Computed values

At the r2SCAN with HSE06 band edges level, the point defect Rbᵢ in monoclinic rubidium tantalate (in the growth that favours it most) (remark: further charges may be stable) shows a formation energy with the Fermi level at midgap of -0.37 eV.

According to r2SCAN with HSE06 band edges, the point defect Nᵢ in wurtzite-derived magnesium germanium nitride (in the growth that favours it most) has a formation energy with the Fermi level at midgap of 5.07 eV.

At the r2SCAN with HSE06 band edges level, the point defect Li_Sr in BaSrMgSi₂O₇ (space group No. 4) (in the growth that favours it most) (remark: further charges may be stable) shows a formation energy with the Fermi level at midgap of 0.77 eV.

According to r2SCAN with HSE06 band edges, F on O's site in La2W2O9 (space group P-1) (site 2i at 0.23 0.82 0.09, in the growth that favours it most) (remark: further charges may be stable) has a formation energy with the Fermi level at midgap of -0.68 eV.

According to r2SCAN+rVV10 with HSE06 band edges, the point defect Te_As in Ba₃Si₂As₄ (space group No. 15) (site 8f at 0.24 0.43 0.25, in the growth that favours it most) has a formation energy with the Fermi level at midgap of 0.86 eV.

According to r2SCAN+rVV10 with HSE06 band edges, the point defect F_Se in MgCd₂ZnSe₄ (space group No. 82) (in the growth that favours it most) has a formation energy with the Fermi level at midgap of 1.63 eV.

At the r2SCAN with HSE06 band edges level, the point defect In_Sn in Ba₃Sn₂ (space group No. 96) (in the growth that favours it most) shows a formation energy with the Fermi level at midgap of 0.52 eV.

At the r2SCAN with HSE06 band edges level, the point defect Si_P in Ag₂P₃ (space group No. 12) (site 4i at 0.32 0 0.03, in the growth that favours it most) shows a formation energy with the Fermi level at midgap of 0.86 eV.

At the r2SCAN with HSE06 band edges level, the point defect Mg_Ga in Ga₅P₃Se₃ (space group No. 25) (site 2g at 0 0.34 0.01, in the growth that favours it most) (remark: further charges may be stable) shows a formation energy with the Fermi level at midgap of 0.58 eV.

According to r2SCAN with HSE06 band edges, the point defect Hᵢ in zircon-type scandium phosphate (space group No. 141) (in the growth that favours it most) has a formation energy with the Fermi level at midgap of 1.63 eV.

According to r2SCAN+rVV10 with HSE06 band edges, the point defect Li_Hg in ordered Mg₀.₅Hg₀.₅Te (space group No. 122) (in the growth that favours it most) (remark: further charges may be stable) has a formation energy with the Fermi level at midgap of 0.25 eV.

At the r2SCAN with HSE06 band edges level, Si on Al's site in GaAlO3 (space group R32) (in the growth that favours it most) shows a formation energy with the Fermi level at midgap of 0.35 eV.

At the r2SCAN with HSE06 band edges level, the point defect S_Si in La₄Si₂O₇S₃ (space group No. 141) (in the growth that favours it most) (remark: further charges may be stable) shows a formation energy with the Fermi level at midgap of 2.70 eV.

According to r2SCAN with HSE06 band edges, the point defect N_Se in BaCuSeF (space group No. 129) (in the growth that favours it most) has a formation energy with the Fermi level at midgap of 3.64 eV.

According to r2SCAN with HSE06 band edges, the point defect Se_Te in RhGeTe (space group No. 61) (in the growth that favours it most) has a formation energy with the Fermi level at midgap of 0.15 eV.

According to r2SCAN with HSE06 band edges, Hf vacancy in Ba2HfTiO6 (space group P4mm) (in the growth that favours it most) (remark: further charges may be stable) has a formation energy with the Fermi level at midgap of 2.04 eV.